At the WC level, neutral interstitial hydrogen in NSc2TiZn (space group P4/mmm) (30-site supercell, all Δμ = 0 relative to the elemental phases) (remark: doubtful: it includes the strain energy of another functional's geometry) shows a formation enthalpy of -0.74 eV.

At the HSE06 level, a neutral Zn-on-Se antisite (site 2 of 3) in Zn2SSe (space group P1) (36-atom cell, from the pure elements) (remark: doubtful: it includes the strain energy of another functional's geometry) shows a formation enthalpy of 5.02 eV.

At the r²SCAN level, a thallium-for-mercury substitution in Cd3Hg2S3Se2 (space group C2) (1-in-6 replacement) shows a substitutional energy of 0.40 eV.

According to HSE06, a neutral silver vacancy (site 2 of 4) in Ag2Pt3 (space group P1) (supercell size: 30 atoms, chemical potential limit: Pt-rich) (remark: doubtful: it includes the strain energy of another functional's geometry) has a formation enthalpy of 1.20 eV.

At the PBEsol level, a neutral Na interstitial in NaBa2Ni3O6 (space group Fmmm) (24-atom cell, from the pure elements) shows a formation enthalpy of 0.60 eV.

At the r2SCAN+D3(BJ)-ATM level, Al5CuRh6(010) surface (space group Cmmm) (18.8 Å thick film) shows a work function φ of 4.85 eV.

According to r²SCAN, the (101) surface of AgCu4Zn5 (space group P4/mmm) (11.2 Å film) has a computed E_g of 0.00 eV.

At the PBEsol level, the (110) surface of chalcopyrite ZnSnN2 (space group I-42d) (8.4 Å film) shows a CBM depth below vacuum of 5.00 eV.

According to BEEF-vdW, a neutral tellurium vacancy in Pt2Te3 (space group R-3c) (supercell size: 30 atoms, chemical potential limit: Te-rich) (remark: doubtful: it includes the strain energy of another functional's geometry) has a formation enthalpy of 1.27 eV.

At the BEEF-vdW level, a tellurium-for-chlorine substitution in Cl2CuO2Sr2 (space group I4/mmm) (1-in-10 replacement) (remark: doubtful: it includes the strain energy of another functional's geometry) shows a substitutional energy of 3.71 eV.

At the PBEsol level, Al2In2SbTe3 (space group Imm2) shows a computed E_g of 0.00 eV.

According to HSE06, Mo8Ta2W(001) surface (space group C2/m) (20.5 Å thick film) has a computed E_g of 0.00 eV.

According to r2SCAN+D3(BJ), Na2O7S2 (space group P-1) has a computed widest band gap in the vicinity of the Fermi level of 6.242 eV and a computed energy gap between occupied and unoccupied states of 6.242 eV.

According to PBEsol, Y substituting for Sc (5-fold site) in Sc8Ru2Al (space group Cm) (1 in 24) has a substitutional energy of 0.12 eV.

According to r²SCAN, AuNiPdSn2(11-20) surface (space group P3m1) (4.4 Å thick film) has a density of states N(E) averaged over approximately E_F ± 0.2 eV of 0.538 states/eV per atom.

At the MACE-MPA-0+D3(BJ) (machine-learned potential) level, Bi4GeSnTe8 (space group Cm) shows a bulk modulus B_0 of 40 GPa.